[HSE06] orthorhombic hafnium(IV) oxide (No. 29), complex of a hydrogen interstitial defect and nitrogen at the oxygen position (H_i–N_O), charge +1, spin 1/2, on the O site with 3 Hf at a mean 2.10 Å, about C1 symmetry, nucleus: O with 3 Hf at 2.05 to 2.14 Å, 2.88 Å from the atom with the most spin (remark: this charge is never the stable one; the electron may be partly the host's own): smallest-magnitude principal value of the ¹⁷O hyperfine tensor = 0.50 MHz, intermediate-magnitude principal value of the ¹⁷O hyperfine tensor = 0.74 MHz, ¹⁷O principal hyperfine coupling constant (largest in magnitude) = -11.9 MHz, core spin-polarisation contribution to A_iso(¹⁷O) = 3.39 MHz